DFT results

Q: What does r2SCAN+U give for NiSnF<sub>6</sub> (#148)?
A: The bulk modulus K is 30 GPa.

Q: What does Boltzmann transport at a constant relaxation time (r2SCAN's bands fitted to HSE06's, with spin-orbit coupling) give for La<sub>3</sub>Au<sub>3</sub>Sb<sub>4</sub> (#220) (temperature: 900, bands: hse06, doping: 19)?
A: The CRTA Seebeck coefficient α at n<sub>h</sub> = 10¹⁹ cm⁻³ and T = 900 K is 451 μV K⁻¹, the hole conductivity effective mass at 900 K and a carrier concentration of 10¹⁹ cm⁻³ is 1.41 m_0, the p-type complexity factor N<sub>v</sub>*K* at 900 K and p = 10¹⁹ cm⁻³ is 1.5, the p-type power factor maximised over carrier concentration at 900 K for a 10 fs scattering time is 31.6 μW/(cm K²), the maximum p-type power factor along the best axis at 900 K (τ = 10 fs) is 31.6 μW/(cm K²) and the best-to-worst-axis S²σ ratio at 900 K, at the hole concentration that maximizes the best-axis S²σ is 1.0.

Task: estimate the at 0 K, r2SCAN result for KAsO3 (P212121).
Answer: largest clamped electro-optic coefficient 0.71 pm/V, max. n³r^S/ε (ε parallel to the field) 0.35 pm/V and clamped n³r along the optimal direction 2.7 pm/V

Task: estimate the HSE06 result for ordered Sr<sub>0.25</sub>Ca<sub>0.75</sub>O (#65) (temperature: 300, grain: 20).
Answer: lattice thermal conductivity along the most conductive direction at room temperature from the Boltzmann transport equation with HSE06 10.12 W m⁻¹ K⁻¹, average isotopically pure lattice thermal conductivity at room temperature (BTE, HSE06) 9.21 W m⁻¹ K⁻¹, 4-phonon scattering normalised by total scattering for heat-transporting modes at room temperature (phonon Boltzmann equation, HSE06 hybrid DFT) 8.8 %, phonon mean free path at 50% cumulative lattice thermal conductivity at room temperature (BTE, HSE06) 44.7 nm, lattice thermal conductivity along the a axis at room temperature from the Boltzmann transport equation with HSE06 8.21 W m⁻¹ K⁻¹ and bb component of the lattice thermal conductivity tensor at room temperature (BTE with HSE06 force constants) 9.11 W m⁻¹ K⁻¹